Simulation summary

r2SCAN+rVV10//rev-vdW-DF2 gives NbF2 on the Si-terminated (10-12) surface of NbSi2 (remark: the same calculation in rev-vdW-DF2 missed its lab check; the surface itself rearranges) a formation energy E_f with respect to solid niobium and gaseous HF and H2 of -3.18 eV.
RPBE predicts that substitutional Li (Li_{Ti}) in alpha-titanium in P63/mmc, No. 194 (remark: the same calculation in PBEsol missed its lab check) has a V_rel of -1.8 Å³, a rate of change of formation energy with (001) in-plane biaxial tensile strain of 17 meV/% and a formation energy change per unit tensile strain under [100] uniaxial stress of 5 meV/%.